| compound | space group | functional | magnetic moment [μB/atom] |
|---|---|---|---|
| LiAlSb4O8 | P-4b2 | r2SCAN | 0.00 |
| Mg₄ZnSe₅ | R3m | r²SCAN+rVV10 | 0.00 |